Computed values

We ran HSE06 + SOC on holes in LaNb7O19 in P321 and found that its thermoelectric power at 300 K and a carrier density of 1e+18 cm⁻³ is 575 uV/K, its thermoelectric power at 300 K and a carrier density of 1e+19 cm⁻³ is 379 uV/K, its thermoelectric power at 300 K and a carrier density of 1e+20 cm⁻³ is 199 uV/K and its thermoelectric power at 300 K and a carrier density of 1e+21 cm⁻³ is 16 uV/K.
We ran r2SCAN+U+rVV10 on AuVI6 in C2/m and found that its principal EFG component Vzz at the Au site is 4.85 ×10²¹ V/m², its gold electric field gradient (EFG) asymmetry parameter is 0.03, its magnitude of the Au quadrupole coupling constant is 64.2 MHz and its highest NQR transition frequency for Au is 32.1 MHz.
When conduction electrons in C6H8O4Zn in P-1 is calculated with HSE06 + SOC, the max. power factor/τ (T = 600 K) is 12 ×10¹⁰ W/(m K² s) and the max. power factor/τ (T = 900 K) is 14 ×10¹⁰ W/(m K² s).
We ran HSE06 on free holes in SmIr3B2 in P6/mmm and found that its thermoelectric power at 900 K and a carrier density of 1e+18 cm⁻³ is -15 uV/K, its thermoelectric power at 900 K and a carrier density of 1e+19 cm⁻³ is -15 uV/K, its thermoelectric power at 900 K and a carrier density of 1e+20 cm⁻³ is -15 uV/K and its thermoelectric power at 900 K and a carrier density of 1e+21 cm⁻³ is -14 uV/K.
We ran r2SCAN + SOC on Hf2FeRh in Fm-3m and found that its orbital magnetic moment of rhodium with spins along the a axis is 0.005 μB.
When the N self-interstitial (N_{i}) in Ca4SiN4 in P21/c (optimal growth conditions for forming the defect) is calculated with r2SCAN with HSE06 band edges (remark: further charges may be stable), the formation energy in the +3 charge state with the Fermi level at the valence band maximum is 0.17 eV and the formation energy in the +2 charge state with the Fermi level at the valence band maximum is 0.19 eV.
We ran r2SCAN+rVV10 on IrV2S6 in P-1 and found that its principal EFG component Vzz at the Ir site is 10.5 ×10²¹ V/m², its iridium electric field gradient (EFG) asymmetry parameter is 0.38, its magnitude of the Ir quadrupole coupling constant is 208 MHz and its highest NQR transition frequency for Ir is 106 MHz.
When Sc3IrGa3Sn2 in P-62m is calculated with r2SCAN, the principal EFG component Vzz at the Ir site is 2.71 ×10²¹ V/m² and the iridium electric field gradient (EFG) asymmetry parameter is 0.00.
We ran r2SCAN + SOC on NiIr4ZnGa2 in P4/mmm and found that its magnetocrystalline anisotropy constant is 0.36 MJ/m³ and its magnetocrystalline anisotropy (MCA) is 0.24 meV per magnetic atom.
When Sr5Pd2Ge in I4/mcm is calculated with r2SCAN, the magnitude of the Ge quadrupole coupling constant is 7.20 MHz and the highest NQR transition frequency for Ge is 1.20 MHz.
When Sr2MnIrO6 in I4/m is calculated with r2SCAN+U, the N(EF) including spin-orbit coupling is 0.49 per eV per atom.
When Sc3Zr3MnAs2 in P-62m is calculated with r2SCAN + SOC, the magnetocrystalline anisotropy constant is -0.045 MJ/m³ and the magnetocrystalline anisotropy (MCA) is -0.052 meV per magnetic atom.
We ran r2SCAN+U+rVV10 on Cu2AuCl6 in C2/c and found that its principal EFG component Vzz at the Au site is -2.98 ×10²¹ V/m² and its gold electric field gradient (EFG) asymmetry parameter is 0.23.
When Pt2ZrAl in P63/mmc is calculated with r2SCAN, the principal EFG component Vzz at the Pt site is -10.8 ×10²¹ V/m² and the platinum electric field gradient (EFG) asymmetry parameter is 0.00.
When Sc4MnZn in P-1 is calculated with r2SCAN, the avg. Bader charge (Sc) is 0.96 e, the avg. Bader charge (Mn) is -1.78 e and the avg. Bader charge (Zn) is -2.08 e.
When RaFeOsO6 in P312 is calculated with r2SCAN+U, the principal EFG component Vzz at the Ra site is -0.099 ×10²¹ V/m², the principal EFG component Vzz at the Os site is -50.8 ×10²¹ V/m² and the osmium electric field gradient (EFG) asymmetry parameter is 0.00.
When iridium-193 Mössbauer spectra of IrPt6Zn in C2/m is calculated with r2SCAN, the quadrupolar splitting for Ir is 0.61 mm/s, the principal EFG component Vzz at the Ir site is 3.44 ×10²¹ V/m² and the iridium electric field gradient (EFG) asymmetry parameter is 0.96.
We ran HSE06 + SOC on conduction electrons in Ba6Nb2O11 in P1 and found that its max. power factor/τ (T = 300 K) is 7.7 ×10¹⁰ W/(m K² s), its max. power factor/τ (T = 600 K) is 11 ×10¹⁰ W/(m K² s) and its max. power factor/τ (T = 900 K) is 11 ×10¹⁰ W/(m K² s).
When Hf on Sn's site in HfSnO4 in Cmmm (in the growth that favours it most) is calculated with r2SCAN with HSE06 band edges, the formation energy in the 0 charge state with the Fermi level at the valence band maximum is 0.25 eV.
When Ba2PtIrN2 in Pmmm is calculated with r2SCAN, the magnitude of the Ir quadrupole coupling constant is 1091 MHz and the highest NQR transition frequency for Ir is 546 MHz.
We ran G₀W₀@r2SCAN on jeppeite (K2Ti6O13) in C2/m (using the r²SCAN-relaxed structure) and found that its calculated smallest direct gap is 4.62 eV. Experimentally, K2Ti6O13 (C2/m) has a band gap of 3.5 eV (powder).
When CrNiPd2 in P4/mmm is calculated with r2SCAN + SOC, the mL(Cr) with spins along the c direction is 0.011 μB and the orbital magnetic moment of chromium with spins along the a axis is 0.009 μB.
We ran r2SCAN with HSE06 band edges on an O vacancy defect (VO) in InNbO4 in C2/m (Wyckoff position 4i (0.13, 0, 0.99)) and found that its (0/-) defect level below the bottom of the conduction band is 1.01 eV and its (-/2-) defect level below the bottom of the conduction band is 0.51 eV.
When SnReF6 in Fm-3m is calculated with r2SCAN + SOC, the magnetocrystalline anisotropy constant is 0.047 MJ/m³ and the magnetocrystalline anisotropy (MCA) is 0.048 meV per magnetic atom.